Computed values

ωB97M-V/C-PCM//B3LYP-D4 run on Si–Si bond scission by H2F3⁻ in water for the silicon model cluster Si(OH)3–SiH3, 3 further explicit waters, etchant at 1 mol/L, associative path (remark: this method missed its lab check) finished: Gibbs energy barrier at 25 °C (largest rise from the reactants or any minimum reached first) = 54.4 kJ/mol, log10 of the Eyring rate per bond in s⁻¹ (25 °C, 1 mol/L of etchant) = 3.3
r2SCAN+rVV10 run on (101)-oriented alpha-cristobalite SiO2 with 4.9 Q3 Si-OH surface sites per nm², gain peak (mostly the O-H stretch of hydrogen-bonded OH bonded to Mo) in the infrared difference spectrum (after less before, reacting groups only, field normal to the surface, 20 cm-1 line width) of the step O-MoCl4* + H2O → O-MoCl3(OH)* + HCl (earlier: MoCl5 binds at O-H and loses Cl as HCl), 1.6 nm² cell (remark: such values missed their lab check in r2SCAN+rVV10; the product may have lower forms) finished: harmonic wavenumber = 3055 cm-1
r2SCAN+rVV10 run on a-HfO2 with an OH site density of 6.7 sites/nm², reaction [C6H6N]* + HfCl4 → Cl* + [C6H6N]HfCl3 at a full inhibitor layer of aniline (bound by aniline + OH* → C6H6N* + H2O; 4.2 per nm²), 1.19 nm² cell (remark: not checked against measurements; from a constrained structure, not a true saddle; one patch of a glass that a learned potential made) finished: transition-state energy (relative to the separated reactants) = 0.57 eV, activation barrier (from the adsorbed state) = 1.18 eV
transition-state theory with Eckart tunneling on PBE0-D3(BJ)//ωB97X-D3(BJ) run on the gas-phase ligand exchange Si(CH3)3(N(CH3)2) + BH3 → SiH(CH3)2(N(CH3)2) + BH2CH3 (remark: not checked against measurements) finished: log10 of the rate constant in cm³ molecule⁻¹ s⁻¹ (100 °C, high-pressure limit) = -18.2, log10 of the rate constant in cm³ molecule⁻¹ s⁻¹ (200 °C, high-pressure limit) = -17.5, log10 of the rate constant in cm³ molecule⁻¹ s⁻¹ (300 °C, high-pressure limit) = -17.0, log10 of the rate constant in cm³ molecule⁻¹ s⁻¹ (400 °C, high-pressure limit) = -16.6
PBEsol ΔSCF on r2SCAN+rVV10 geometries run on silicon (100) surface in the 2×1 reconstruction with one chlorine atom bonded to each dimer atom, C atom (in C2H5; bonded to 3 H and C) of reacted AlEt3 (split into C4H10AlCl (with Cl from the slab, with no bond to the surface) and C2H5 (on Si)), coverage 0.85 per nm² (remark: not checked against measurements; other products may be lower) finished: core-level C 1s binding-energy shift (relative to C bonded to 3 H and C in gaseous AlEt3) = -0.93 eV
scalar-relativistic ωB97M-V run on sulfur–palladium neutral-atom pair in isolation, lowest electronic state found, relative to the separate atoms (remark: not checked against measurements) finished: interaction energy (1.2 Å apart) = 38.00 eV, interaction energy (1.3 Å apart) = 22.87 eV, interaction energy (1.4 Å apart) = 13.24 eV, interaction energy (1.5 Å apart) = 7.025 eV, interaction energy (1.6 Å apart) = 3.037 eV, interaction energy (1.8 Å apart) = -0.982 eV
rev-vdW-DF2 run on one In atom replacing one Si atom 4.5 Å under the Si-terminated (011) face of IrSi, axes b < a < c (remark: a whole plane shifted sideways, so it may depend on the slab's size) finished: height of In above the clean surface's top atoms = -4.46 Å, displacement of In from the lattice site = 0.43 Å, distance from In to the nearest Ir = 2.61 Å, distance from In to the nearest Si = 2.88 Å, Bader charge of In = 0.73 e, largest displacement of a host atom = 0.60 Å
r2SCAN+rVV10 run on NaCl-type MgO–BeO superlattice with (110) orientation, 3 and 1 cation planes in turn, stress-free, space group Pm (remark: not checked against measurements) finished: effective coordination number of Be = 3, largest displacement of Be from its ideal site = 0.91 Å, largest displacement of O from its ideal site = 0.23 Å
r2SCAN with semicore states run on amorphous InGaZnO_x (In/Ga/Zn molar ratio 5/1/6), Ga atom (bonded to 5 O at 1.81 to 2.09 Å), defect-free, quenched sample 4 (remark: such values missed their lab check; a learned potential made the glass) finished: quadrupole coupling C_Q of ⁷¹Ga = 10.8 MHz
ωB97M-V//ωB97X-D3(BJ) run on process GeBrI3(g) + e⁻ → GeBrI2(g) + I⁺(g) + 2e⁻ (remark: not checked against measurements) finished: thermochemical threshold energy at 0 K = 12.55 eV
TASK on r2SCAN geometries run on InGaZnO4 in the R3m structure with 25% Hf occupancy of the Zn positions (dopant density 3.1×10²¹ cm⁻³), crystal with Ga and Zn in separate layers, periodic array of neutral dopants, at the undoped r2SCAN lattice, no spin-orbit coupling (remark: not checked against measurements) finished: dopant scattering potential for electrons (rms matrix element times cell volume, between states 1.12 Å⁻¹ apart and 2.69 eV from the band edge) = 26 eV Å³
r²SCAN run on amorphous InGaZnO_x (In/Ga/Zn molar ratio 2/2/1), O atom (bonded to 2 In and 1 Ga; 3.24 Å from the defect) at interstitial H (charge -1; as H on metal; nearest metals Ga at 1.8 Å, Zn at 1.9 Å, In at 2.0 Å, Ga at 3.3 Å and Zn at 3.7 Å) (remark: such values missed their lab check; a learned potential made the glass; usually not the lowest form at this charge) finished: quadrupole coupling C_Q of ¹⁷O = 4.90 MHz, field-gradient asymmetry η = 0.42
r²SCAN run on amorphous In-Ga-Zn oxide (In:Ga:Zn = 3:1:2), In atom (bonded to 5 O; 2.33 Å from the defect) at an O vacancy (charge +2; the missing O was bonded to 3 In and 1 Zn; nearest metals Zn at 1.9 Å, In at 2.3 Å, In at 2.4 Å, In at 2.6 Å and In at 3.4 Å) (remark: not checked against measurements; a learned potential made the glass; includes a lasting rearrangement of the glass; without the cell's charged background, about 0.2 eV higher per unit of positive charge; with the core hole its sign may differ) finished: initial-state In 1s binding-energy shift (relative to its element's mean in the defect-free film) = 0.04 eV, initial-state In 1s binding-energy shift (relative to the same atom without the defect) = 0.09 eV
PBE0-D3(BJ)//ωB97X-D3(BJ) run on the gas-phase dissociation TaI5 → TaI4 + I (remark: not checked against measurements) finished: bond dissociation energy at 0 K = 2.02 eV
LAK on r2SCAN geometries run on InGaZnO4 quenched into the amorphous state at 3 K ps⁻¹, Zn atom (bonded to 4 O; 2.68 Å from the defect) at an O vacancy (charge +2; the missing O was bonded to 3 In and 1 Zn; nearest metals In at 2.2 Å, In at 2.3 Å, In at 2.6 Å, Zn at 2.7 Å and Ga at 3.1 Å) (remark: such values missed their lab check; a learned potential made the glass) finished: quadrupole coupling C_Q of ⁶⁷Zn = -18.8 MHz
B2GP-PLYP-D3(BJ)//ωB97X-D3(BJ) run on gas-phase EI fragmentation pathway SiCl2(CO) + e⁻ → [SiCl2]⁺ + CO + 2e⁻ (remark: not checked against measurements) finished: thermochemical threshold energy at 0 K = 9.57 eV
B2GP-PLYP-D3(BJ)//ωB97X-D3(BJ) run on dissociative attachment process e + CHFBrI → I + CHFBr⁻ in the gas phase (remark: not checked against measurements) finished: thermochemical threshold energy at 0 K = 0.77 eV
r2SCAN+rVV10 run on Mo:ZrO2, monoclinic P21/c, with Mo on 12.5% and compensating vacancies on 6.25% of the cation sites, stress-free, one quasi-random Zr26Mo4O64 cell finished: mean static permittivity (at fixed strain) = 21.3, lowest principal static permittivity (at fixed strain) = 17.3, middle principal static permittivity (at fixed strain) = 23.0, highest principal static permittivity (at fixed strain) = 23.7
HSE06 on r2SCAN+rVV10 geometries run on vacancy-compensated Be-doped zinc-blende Al0.75Sc0.25N (12.5% of cation sites substituted, 4.17% of N sites vacant), stress-free, one quasi-random Al30Sc12Be6N46 cell (remark: not checked against measurements) finished: energy relative to the wurtzite phase = 87.1 meV per formula unit
ωB97M-V/C-PCM//B3LYP-D4 run on Si–N bond cleavage by H3PO4 together with H3O⁺ in the silicon nitride cluster model Si(OH)3-N(SiH3)2 in aqueous solution, 3 further explicit waters, etchant at 1 mol/L, its parts already together, associative path (remark: this method missed its lab check; the change with temperature is unreliable; ωB97M-V's Si-N barriers are far below those from measured etch rates) finished: log10 of the Eyring rate per bond in s⁻¹ (80 °C, 1 mol/L of preassociated etchant) = 5.1, log10 of the Eyring rate per bond in s⁻¹ (160 °C, 1 mol/L of preassociated etchant) = 4.6
CCSD(T)//ωB97X-D3(BJ) run on gas-phase dissociative electron attachment e⁻ + InCl(OMe) → InCl + OCH3⁻ (remark: not checked against measurements) finished: thermochemical threshold energy at 0 K = -0.51 eV
harmonic transition-state theory on RPBE//rev-vdW-DF2 run on *MoO2Br → *MoO2 + *Br over Mo(321) finished: log10 of the forward rate constant in s⁻¹ (200 °C) = 11.5, log10 of the forward rate constant in s⁻¹ (300 °C) = 11.6, log10 of the forward rate constant in s⁻¹ (400 °C) = 11.8, log10 of the backward rate constant in s⁻¹ (300 °C, per site at unit coverages) = 2.8
r²SCAN run on Σ3 [1-10] asymmetric tilt grain boundary with (33-1)/(1 1 13) boundary planes in fcc Ir (remark: not checked against measurements; the cut leaves faces that lie above the crystal's plain ones) finished: work of separation = 5.14 J/m²
LAK on r2SCAN geometries run on amorphous InGaZnO_x (In/Ga/Zn molar ratio 10/1/1), O atom (bonded to 4 In; 3.28 Å from the defect) at an O vacancy (charge 0; the missing O was bonded to 3 In; nearest metals In at 1.5 Å, In at 1.9 Å, In at 2.6 Å, In at 3.0 Å and In at 3.5 Å) (remark: such values missed their lab check; a learned potential made the glass) finished: quadrupole coupling C_Q of ¹⁷O = 2.98 MHz
HSE06 run on monoclinic HfZrO4 [Pc], Ga at the Hf position, polar orthorhombic phase, Hf and Zr in alternate (001) planes, charge +1, spin 1, about C1 symmetry, nucleus: Ga with 5 O at 1.90 to 2.04 Å, part of the defect, 2.01 Å from the atom with the most spin (remark: a lower, rearranged state exists; the isotropic part lacks core polarization) finished: isotropic ⁶⁹Ga hyperfine coupling a = -49.3 MHz, axial ⁶⁹Ga hyperfine coupling b (A∥ = a + 2b) = -0.65 MHz
rev-vdW-DF2 run on Ni_4 on clean AlN(10-10), unreacted with the surface (remark: the same calculation in r2SCAN+rVV10 missed its lab check; the flat form isn't level) finished: energy of the heaped or upright form less the flat-lying form = -0.05 eV
RPBE on rescaled rev-vdW-DF2 geometries run on Pt in place of one Si atom in the top plane of the Si/Ti-terminated C54-TiSi2(131) surface, axes a < b < c (remark: the same calculation in rev-vdW-DF2 missed its lab check on pure metals) finished: substitution energy (Pt taken from solid Pt, Si returned to solid Si) = -0.16 eV, segregation energy (from the like site 4.6 Å deep, negative if this site is favored) = -0.85 eV
r2SCAN with semicore states run on amorphous In-Ga-Zn oxide (In:Ga:Zn = 1:1:4), Zn atom (bonded to 4 O at 1.95 to 2.02 Å), defect-free, quenched sample 3 (remark: such values missed their lab check; a learned potential made the glass) finished: quadrupole coupling C_Q of ⁶⁷Zn = 16.8 MHz
r2SCAN+rVV10//rev-vdW-DF2 run on adsorbed layer of atomic iodine on MoSi2(110) (tetragonal phase, Mo/Si-terminated), 1.25 nm² cell (remark: not checked against measurements) finished: mean formation energy per adsorbate (5.6 per nm², against I2(g)) = -1.85 eV, mean formation energy per adsorbate (6.4 per nm², against I2(g)) = -1.66 eV, mean formation energy per adsorbate (7.2 per nm², against I2(g)) = -1.52 eV
ωB97X-D3(BJ) run on gaseous RhCp(CO)(N2), name: carbonyl(cyclopentadienyl)(dinitrogen)rhodium finished: Hirshfeld charge on the Rh atom = 0.21 e, Hirshfeld charge on the cyclopentadienyl ligand = -0.10 e, Hirshfeld charge on the carbonyl ligand = -0.10 e, Hirshfeld charge on the dinitrogen ligand = -0.02 e
HSE06 on r2SCAN geometries run on InAs [F-43m], O on As's site at the coherent twin boundary on (111), a rotation twin, charge +1 (remark: not checked against measurements) finished: segregation energy (on the site nearest the fault plane, negative if bound, from the side of the polar fault on which the guest's energy is lower) = -0.052 eV
PBEsol on HSE06 geometries run on monoclinic Ga2O3, Fe at the Ga position, charge 0, spin 5/2, on the Ga site with 6 O at a mean 2.00 Å, about Cs symmetry, nucleus: Ga with 4 O at 1.83 to 1.86 Å, 3.3 Å from the atom with the most spin, mean of 2 alike finished: quadrupole coupling eQVzz/h of ⁶⁹Ga = 14.1 MHz, net spin on the atom (in its Voronoi cell) = 0.009 electrons